NbB2 (P6/mmm), H trapped at a vacancy of Nb; r²SCAN+rVV10 on rescaled r²SCAN geometries (remark: not checked against measurements; the real crystal is probably full of vacancies, unlike this ideal one); log10 of the vacancy concentration per host atom required to trap 50% of the H at 100 °C -16.2; log10 of the vacancy concentration per host atom required to trap 50% of the H at 400 °C -9.4; log10 of the vacancy concentration per host atom required to trap 50% of the H at 800 °C -6.4